DFT results

| Compound | Space group | System | Functional | Remark | Result |
|---|---|---|---|---|---|
| RhPd3Y2Ge4 | P-4m2, no. 115 | neutral palladium vacancy (VPd) (5-fold site), calculated in a cell of 40 atoms | hybrid DFT (HSE06) | - | density of electronic states g(E) within roughly 0.4 eV on either side of the Fermi level 0.386 states/eV per atom |
| Pb2Mn | I4/mcm, no. 140 | - | PBEsol+DMFT | not the ground state | maximum dynamically screened moment of a d shell in the paramagnetic state 3.335 μ_B; instantaneous d-shell moment (maximum over sites) 3.515 μ_B |
| ZnIr4Fe | P4/mmm, no. 123 | (110) surface, slab thickness = 7.6 Å | DFT-PBEsol | not the ground state | E_vac − E_F 5.3 eV |
| ZnGdAsO | P4/nmm, no. 129 | - | HSEsol | - | magnetization M 1.8 μB per atom |